Calculated properties

Crystal & Space group & Theory & Result \\
\hline
ScMgPt$_{2}$ & Cmmm, orthorhombic & r2SCAN & free-carrier plasma energy without interband screening 6.35 eV; lowest principal unscreened plasma frequency 3.30 eV; energy of the lowest-lying plasmon 11.41 eV; LSPR quality factor −ε′/ε″ (λ = 633 nm) 0.87; opaque-surface solar absorptance α$_{sol}$ 30 %; fraction of daylight transmitted by a 10-nm-thick film 37 % \\
Hf$_{3}$Sn & I4/mmm, tetragonal & r2SCAN & free-carrier plasma energy without interband screening 3.86 eV; lowest principal unscreened plasma frequency 3.35 eV; energy of the lowest-lying plasmon 16.70 eV; opaque-surface solar absorptance α$_{sol}$ 43 %; fraction of daylight transmitted by a 10-nm-thick film 25 %; hyperbolic spectral bandwidth Δ(ħω) 0.00 eV \\
LaNiCuGa$_{2}$ & P4/nmm, tetragonal & r2SCAN & free-carrier plasma energy without interband screening 4.41 eV; lowest principal unscreened plasma frequency 3.37 eV; energy of the lowest-lying plasmon 13.35 eV; LSPR quality factor −ε′/ε″ (λ = 633 nm) 0.40; opaque-surface solar absorptance α$_{sol}$ 37 %; fraction of daylight transmitted by a 10-nm-thick film 32 % \\
Sc$_{2}$Pt$_{2}$Zn & P4/mbm, tetragonal & r2SCAN & free-carrier plasma energy without interband screening 4.37 eV; lowest principal unscreened plasma frequency 3.61 eV; energy of the lowest-lying plasmon 12.04 eV; LSPR quality factor −ε′/ε″ (λ = 633 nm) 0.23; opaque-surface solar absorptance α$_{sol}$ 37 %; fraction of daylight transmitted by a 10-nm-thick film 28 % \\
LaAgAuAl$_{2}$ & I$\bar{4}$m2, tetragonal & r2SCAN & free-carrier plasma energy without interband screening 5.29 eV; lowest principal unscreened plasma frequency 5.07 eV; energy of the lowest-lying plasmon 11.87 eV; LSPR quality factor −ε′/ε″ (λ = 633 nm) 0.26; opaque-surface solar absorptance α$_{sol}$ 37 %; fraction of daylight transmitted by a 10-nm-thick film 34 % \\
CaPtGa$_{4}$ & Cmcm, orthorhombic & r2SCAN & free-carrier plasma energy without interband screening 5.14 eV; lowest principal unscreened plasma frequency 4.26 eV; energy of the lowest-lying plasmon 14.17 eV; LSPR quality factor −ε′/ε″ (λ = 633 nm) 0.44; opaque-surface solar absorptance α$_{sol}$ 32 %; fraction of daylight transmitted by a 10-nm-thick film 19 % \\
Ca$_{6}$Au$_{5}$Bi & Cmmm, orthorhombic & r2SCAN & free-carrier plasma energy without interband screening 3.97 eV; lowest principal unscreened plasma frequency 3.37 eV; energy of the lowest-lying plasmon 11.22 eV; LSPR quality factor −ε′/ε″ (λ = 633 nm) 0.76; opaque-surface solar absorptance α$_{sol}$ 38 %; fraction of daylight transmitted by a 10-nm-thick film 41 % \\
Ag2Bi & Fd-3m & r2SCAN & free-carrier plasma energy without interband screening 5.42 eV; energy of the lowest-lying plasmon 11.71 eV; LSPR quality factor −ε′/ε″ (λ = 633 nm) 0.29; opaque-surface solar absorptance α$_{sol}$ 35 %; fraction of daylight transmitted by a 10-nm-thick film 17 %; mean imaginary part of the interband dielectric function from 800 to 2500 nm 33 \\
Ni$_{2}$TiIn & Fm$\bar{3}$m, cubic & r2SCAN & free-carrier plasma energy without interband screening 3.94 eV; energy of the lowest-lying plasmon 14.03 eV; opaque-surface solar absorptance α$_{sol}$ 47 %; fraction of daylight transmitted by a 10-nm-thick film 25 %; mean imaginary part of the interband dielectric function from 800 to 2500 nm 26 \\
Ti2CuZn & P4/mmm & r2SCAN & free-carrier plasma energy without interband screening 2.90 eV; lowest principal unscreened plasma frequency 2.08 eV; energy of the lowest-lying plasmon 14.65 eV; LSPR quality factor −ε′/ε″ (λ = 633 nm) 0.05; opaque-surface solar absorptance α$_{sol}$ 46 %; fraction of daylight transmitted by a 10-nm-thick film 27 % \\
Ta$_{4}$Mo$_{5}$ & I4/mmm, tetragonal & r2SCAN & free-carrier plasma energy without interband screening 6.43 eV; lowest principal unscreened plasma frequency 6.08 eV; energy of the lowest-lying plasmon 14.73 eV; LSPR quality factor −ε′/ε″ (λ = 633 nm) 0.17; opaque-surface solar absorptance α$_{sol}$ 33 %; fraction of daylight transmitted by a 10-nm-thick film 18 % \\
Hf$_{2}$Mo$_{3}$Al$_{4}$ & Fmmm, orthorhombic & r2SCAN & free-carrier plasma energy without interband screening 4.15 eV; lowest principal unscreened plasma frequency 3.63 eV; energy of the lowest-lying plasmon 18.63 eV; opaque-surface solar absorptance α$_{sol}$ 40 %; fraction of daylight transmitted by a 10-nm-thick film 17 %; hyperbolic spectral bandwidth Δ(ħω) 0.00 eV \\
LaMgCd$_{2}$ & Fm$\bar{3}$m, cubic & r2SCAN & free-carrier plasma energy without interband screening 4.81 eV; energy of the lowest-lying plasmon 9.74 eV; onset of interband transitions 0.33 eV; LSPR quality factor −ε′/ε″ (λ = 633 nm) 0.45; opaque-surface solar absorptance α$_{sol}$ 39 %; fraction of daylight transmitted by a 10-nm-thick film 26 % \\
FeAlSi & I4mm, tetragonal & r2SCAN & free-carrier plasma energy without interband screening 3.10 eV; lowest principal unscreened plasma frequency 1.46 eV; energy of the lowest-lying plasmon 20.84 eV; opaque-surface solar absorptance α$_{sol}$ 55 %; fraction of daylight transmitted by a 10-nm-thick film 26 %; hyperbolic spectral bandwidth Δ(ħω) 0.10 eV \\
Sr2Ag3Ga2 & Cmcm & r2SCAN & free-carrier plasma energy without interband screening 3.58 eV; lowest principal unscreened plasma frequency 2.97 eV; energy of the lowest-lying plasmon 10.73 eV; LSPR quality factor −ε′/ε″ (λ = 633 nm) 0.31; opaque-surface solar absorptance α$_{sol}$ 36 %; fraction of daylight transmitted by a 10-nm-thick film 31 % \\
NiRuIr & Ama2 & r2SCAN & free-carrier plasma energy without interband screening 4.72 eV; lowest principal unscreened plasma frequency 3.94 eV; LSPR quality factor −ε′/ε″ (λ = 633 nm) 0.40; opaque-surface solar absorptance α$_{sol}$ 27 %; fraction of daylight transmitted by a 10-nm-thick film 10 %; hyperbolic spectral bandwidth Δ(ħω) 0.00 eV \\
TaNb6Bi & Pm-3 & r2SCAN & free-carrier plasma energy without interband screening 2.48 eV; energy of the lowest-lying plasmon 20.46 eV; LSPR quality factor −ε′/ε″ (λ = 633 nm) 0.11; opaque-surface solar absorptance α$_{sol}$ 35 %; fraction of daylight transmitted by a 10-nm-thick film 17 %; mean imaginary part of the interband dielectric function from 800 to 2500 nm 70 \\
Nb$_{3}$VRu$_{2}$ & Cmmm, orthorhombic & r2SCAN & free-carrier plasma energy without interband screening 4.40 eV; lowest principal unscreened plasma frequency 3.98 eV; energy of the lowest-lying plasmon 10.67 eV; opaque-surface solar absorptance α$_{sol}$ 36 %; fraction of daylight transmitted by a 10-nm-thick film 12 %; hyperbolic spectral bandwidth Δ(ħω) 0.00 eV \\
YNiGa2 & Cmmm & r2SCAN & free-carrier plasma energy without interband screening 5.03 eV; lowest principal unscreened plasma frequency 2.42 eV; energy of the lowest-lying plasmon 14.24 eV; LSPR quality factor −ε′/ε″ (λ = 633 nm) 0.36; opaque-surface solar absorptance α$_{sol}$ 42 %; fraction of daylight transmitted by a 10-nm-thick film 38 % \\
Sr$_{5}$Mg$_{4}$In & P4/mmm, tetragonal & r2SCAN & free-carrier plasma energy without interband screening 4.12 eV; lowest principal unscreened plasma frequency 3.67 eV; energy of the lowest-lying plasmon 9.45 eV; LSPR quality factor −ε′/ε″ (λ = 633 nm) 0.35; opaque-surface solar absorptance α$_{sol}$ 35 %; fraction of daylight transmitted by a 10-nm-thick film 37 % \\
Mg$_{2}$Pt$_{9}$Au & P4/mmm, tetragonal & r2SCAN & free-carrier plasma energy without interband screening 5.01 eV; lowest principal unscreened plasma frequency 4.33 eV; LSPR quality factor −ε′/ε″ (λ = 633 nm) 0.74; opaque-surface solar absorptance α$_{sol}$ 27 %; fraction of daylight transmitted by a 10-nm-thick film 22 %; hyperbolic spectral bandwidth Δ(ħω) 0.00 eV \\
BaLaSe2 & R-3m & r²SCAN+rVV10 & free-carrier plasma energy without interband screening 3.91 eV; energy of the lowest-lying plasmon 1.56 eV; spectral width of the transmission window above the plasmon 0.00 eV; opaque-surface solar absorptance α$_{sol}$ 62 %; fraction of daylight transmitted by a 10-nm-thick film 86 %; hyperbolic spectral bandwidth Δ(ħω) 0.00 eV \\
CaLa$_{3}$Ir$_{8}$ & R3m, rhombohedral & r2SCAN & free-carrier plasma energy without interband screening 2.64 eV; lowest principal unscreened plasma frequency 2.51 eV; energy of the lowest-lying plasmon 12.68 eV; LSPR quality factor −ε′/ε″ (λ = 633 nm) 0.37; opaque-surface solar absorptance α$_{sol}$ 34 %; fraction of daylight transmitted by a 10-nm-thick film 18 % \\
Ca$_{4}$Pt$_{3}$Bi$_{8}$ & P$\bar{4}$m2, tetragonal & r²SCAN+rVV10 & free-carrier plasma energy without interband screening 4.40 eV; lowest principal unscreened plasma frequency 1.69 eV; energy of the lowest-lying plasmon 13.25 eV; LSPR quality factor −ε′/ε″ (λ = 633 nm) 1.5; opaque-surface solar absorptance α$_{sol}$ 30 %; fraction of daylight transmitted by a 10-nm-thick film 45 % \\
YScW$_{4}$ & F$\bar{4}$3m, cubic & r2SCAN & free-carrier plasma energy without interband screening 5.16 eV; energy of the lowest-lying plasmon 19.10 eV; opaque-surface solar absorptance α$_{sol}$ 36 %; fraction of daylight transmitted by a 10-nm-thick film 13 %; mean imaginary part of the interband dielectric function from 800 to 2500 nm 41 \\
Pr$_{3}$Tl$_{5}$ & Cmcm, orthorhombic & r2SCAN & free-carrier plasma energy without interband screening 2.65 eV; lowest principal unscreened plasma frequency 2.41 eV; energy of the lowest-lying plasmon 11.13 eV; LSPR quality factor −ε′/ε″ (λ = 633 nm) 0.02; opaque-surface solar absorptance α$_{sol}$ 41 %; fraction of daylight transmitted by a 10-nm-thick film 21 % \\
SrAgGa$_{2}$Al & I$\bar{4}$m2, tetragonal & r2SCAN & free-carrier plasma energy without interband screening 5.30 eV; lowest principal unscreened plasma frequency 5.11 eV; energy of the lowest-lying plasmon 12.86 eV; opaque-surface solar absorptance α$_{sol}$ 43 %; fraction of daylight transmitted by a 10-nm-thick film 21 %; hyperbolic spectral bandwidth Δ(ħω) 0.00 eV \\
YAu2Ge & Cmcm & r2SCAN & free-carrier plasma energy without interband screening 3.70 eV; lowest principal unscreened plasma frequency 2.90 eV; energy of the lowest-lying plasmon 12.99 eV; opaque-surface solar absorptance α$_{sol}$ 46 %; fraction of daylight transmitted by a 10-nm-thick film 17 %; hyperbolic spectral bandwidth Δ(ħω) 0.00 eV \\
Pd$_{3}$AgB & Amm2, orthorhombic & r2SCAN & free-carrier plasma energy without interband screening 5.75 eV; lowest principal unscreened plasma frequency 5.46 eV; LSPR quality factor −ε′/ε″ (λ = 633 nm) 0.38; opaque-surface solar absorptance α$_{sol}$ 39 %; fraction of daylight transmitted by a 10-nm-thick film 33 %; hyperbolic spectral bandwidth Δ(ħω) 0.00 eV \\
VMn$_{2}$Co & P4/mmm, tetragonal & r2SCAN & free-carrier plasma energy without interband screening 3.90 eV; lowest principal unscreened plasma frequency 3.75 eV; energy of the lowest-lying plasmon 9.47 eV; opaque-surface solar absorptance α$_{sol}$ 46 %; fraction of daylight transmitted by a 10-nm-thick film 19 %; hyperbolic spectral bandwidth Δ(ħω) 0.00 eV \\
YZr$_{5}$Zn$_{6}$ & Immm, orthorhombic & r2SCAN & free-carrier plasma energy without interband screening 2.63 eV; lowest principal unscreened plasma frequency 2.46 eV; energy of the lowest-lying plasmon 14.85 eV; opaque-surface solar absorptance α$_{sol}$ 46 %; fraction of daylight transmitted by a 10-nm-thick film 20 %; hyperbolic spectral bandwidth Δ(ħω) 0.00 eV \\
Pd$_{3}$AuBi$_{6}$Sb$_{2}$ & R$\bar{3}$, rhombohedral & r²SCAN+rVV10 & free-carrier plasma energy without interband screening 3.82 eV; lowest principal unscreened plasma frequency 3.70 eV; energy of the lowest-lying plasmon 14.66 eV; LSPR quality factor −ε′/ε″ (λ = 633 nm) 0.26; opaque-surface solar absorptance α$_{sol}$ 32 %; fraction of daylight transmitted by a 10-nm-thick film 14 % \\